formula  space group  case  functional  remark  result
β-gallium(III) oxide  -  Ca_{Ga}–In_{Ga} complex, charge +1, spin 1, on the Ga site with 6 O at a mean 2.00 Å and the Ga site with 6 O at a mean 2.00 Å, about C1 symmetry, nucleus: Ca with 6 O at 2.13 to 2.32 Å, part of the defect, 2.32 Å from the atom with the most spin  PBEsol on HSE06 geometries  -  ⁴³Ca nuclear quadrupole coupling constant 3.57 MHz; Voronoi spin population of the atom -0.005 electrons
baddeleyite-type hafnia  -  Ca_{Hf}–Sn_{Hf} complex, charge -1, spin 1/2, about C1 symmetry, nucleus: Ca with 7 O at 2.19 to 2.44 Å, part of the defect, 2.44 Å from the atom with the most spin  r2SCAN on HSE06 geometries  this charge is never the stable one  ⁴³Ca nuclear quadrupole coupling constant -4.40 MHz; Voronoi spin population of the atom 0.010 electrons
monoclinic ZrO2  P21/c  Ca on Zr's site next to F on O's site, charge 0, spin 1/2, on the O site with 3 Zr at a mean 2.09 Å, about C1 symmetry, nucleus: Ca with 1 F at 2.23 Å and 6 O at 2.26 to 2.40 Å, part of the defect, 2.36 Å from the atom with the most spin  r2SCAN on HSE06 geometries  this charge is never the stable one; the sign means little, as η is near 1  ⁴³Ca nuclear quadrupole coupling constant 3.08 MHz
wurtzite aluminum nitride  No. 186  Ca_{Al}–Hf_{Al} complex, charge -1, spin 1/2, about C1 symmetry, nucleus: Ca with 4 N at 2.19 to 2.24 Å, part of the defect, 3.11 Å from the atom with the most spin  r2SCAN on HSE06 geometries  -  ⁴³Ca nuclear quadrupole coupling constant 1.36 MHz; Voronoi spin population of the atom 0.049 electrons